At the optPBE-vdW level, Ga<sub>2</sub>ZnY<sub>9</sub> (Cmmm) (remark: doubtful: it includes the strain energy of another functional's geometry) shows an E<sub>f</sub> of -0.25 eV per atom.

At the r2SCAN level, K<sub>3</sub>ClBr<sub>2</sub> (P-3m1) shows an E<sub>f</sub> of -2.13 eV per atom.

According to PET-MAD-S 1.6 (machine-learned potential), MgCd<sub>2</sub>SSe<sub>2</sub> (P-3m1) has an E<sub>f</sub> of -0.95 eV per atom.

According to HSE06, FeV<sub>11</sub> (Immm) (remark: doubtful: it relaxed to a cell whose proportions differ from the given one's by over 8%) has an E<sub>f</sub> of 0.02 eV per atom.

According to PBEsol, ZnSr<sub>2</sub>AsSb (Cmc2<sub>1</sub>) has an E<sub>f</sub> of -0.89 eV per atom.

At the PBEsol level, V2Pt6B (Fm-3m) shows an E<sub>f</sub> of -0.30 eV per atom.

According to PBEsol, NiIrPt4Al8 (P2/m) has an E<sub>f</sub> of -0.93 eV per atom.

At the rev-vdW-DF2 level, SnMg<sub>4</sub>S<sub>3</sub>Te<sub>2</sub> (R3m) shows an E<sub>f</sub> of -1.06 eV per atom.

At the PBEsol level, Pb2Lu2ZnW2O12 (R-3) shows an E<sub>f</sub> of -2.30 eV per atom.

According to PBEsol, Ga<sub>2</sub>Ni<sub>3</sub>IrCo<sub>2</sub> (P-4m2) has an E<sub>f</sub> of -0.22 eV per atom.

At the MACE-MPA-0 (machine-learned potential) level, Ga<sub>4</sub>Fe<sub>2</sub>Sc (I4/mmm) shows an E<sub>f</sub> of -0.31 eV per atom.

At the HSE06 level, AlCu<sub>3</sub>Ir<sub>4</sub> (I4/mmm) (remark: doubtful: it includes the strain energy of another functional's geometry) shows an E<sub>f</sub> of -0.04 eV per atom.